First-principles data

formula & symmetry & case & theory & remark & result & measured \\
\hline
zinc-blende GaN & - & +1.6% uniaxial strain along [110] & PET-OMat-S+D3(BJ) (machine-learned potential) & - & strain energy Es 2.622 meV atom⁻¹; uniaxial stress σ (positive in tension) 4.483 GPa & - \\
open-framework Si (Si24) & - & +1.6% uniaxial strain along [001], other dimensions held & DFT (LDA) & - & hole effective mass mh* harmonically averaged over directions 0.292 m_0 & unstrained Si (Fd-3m): hole mass 0.49 m_e (300 K) \\
Ru3CuAl4 & Cmmm & - & DFT-r2SCAN & - & average volume per atom 13.3 Å3/atom & - \\
NiMnSb2O8 & Cmmm & - & DFT-PBEsol & - & E_f -1.42 eV/atom & - \\
Sc2FeGa4Sn2 & I4/mmm & +1.5% biaxial strain in the (001) plane & DFT-r2SCAN & - & lattice parameter a 4.285 Å; c-axis lattice parameter 18.89 Å; density ρ 6.341 g cm⁻³; average nearest-neighbor distance 2.662 Å; shortest Ga–X distance (X in the first shell) 2.477 Å; distance from Ga to its farthest first-shell neighbor 3.037 Å & - \\
YB6 & Pm-3m & +2% uniaxial strain along [111] & DFT-HSE06 & - & DOS within ~0.2 eV of EF 0.104 states/eV per atom & - \\
Ruddlesden–Popper Li2SrNb2O7 & I4/mmm & - & GW (G₀W₀@r2SCAN) & - & calculated smallest direct gap 3.491 eV & - \\
Sr2CoPO6 & Fm-3m & - & DFT (LDA) & - & net spin moment 0.40 μ_B/atom & - \\
TiPt2S6 & P-31m & - & rev-vdW-DF2 & - & E_f -0.73 eV/atom & - \\
MgLi4P2 & Cmmm & - & DFT (LDA) & - & E_f -0.37 eV/atom & - \\
K5HF4 & R-3m & - & PET-MAD-S 1.6 (machine-learned potential) & without LO-TO splitting & ω_max(Γ) 810 cm^-1 & - \\
Fe6AlSnC2 & P4/mmm & P4/mmm order with 67% unlike pairs & PBEsol+DMFT & - & highest long-lived on-site d-electron moment in the paramagnetic (PM) phase 0.870 Bohr magnetons; largest equal-time local magnetic moment of any d shell 1.927 Bohr magnetons; ratio of the quasiparticle effective mass to the band mass 2.342 & - \\
TiMoAs & P-62m & - & DFT-PBEsol & - & calculated E_gap 0.00 eV & - \\
Mg2SnTe4 & I-42m & - & DD-PBE0 & - & calculated smallest direct gap 2.077 eV & - \\
Ti6NiAl & Pm-3 & +1% biaxial strain in the (001) plane & DFT (LDA) & - & DOS within ~0.2 eV of EF 1.324 states/eV per atom; strain energy Es 1.280 meV atom⁻¹; mean in-plane stress σ∥ (positive = tensile) 2.308 GPa & - \\
TiZrSnS6 & R-3 & R-3 order with 0% unlike pairs & r2SCAN+rVV10 & - & E_f -1.29 eV/atom & - \\